First-principles data

Task: estimate the DFT (PBEsol) result for ordered Ta0.5Nb0.5N (Imm2).
Answer: formation energy per atom -1.35 eV/atom

Q: What does revTPSS give for Al3 Ga3 La2 Pt4 (P6/mmm) (remark: doubtful: it includes the strain energy of another functional's geometry)?
A: The formation energy per atom is -0.92 eV/atom.

Task: estimate the PET-MAD-S 1.6+D3(BJ) (machine-learned potential) result for BiSbSeTe2 (Pm).
Answer: formation energy per atom -0.27 eV/atom

Task: estimate the LAK result for Pd3 Si3 Ta1 Ti2 (Amm2) (remark: doubtful: it includes the strain energy of another functional's geometry).
Answer: formation energy per atom -0.62 eV/atom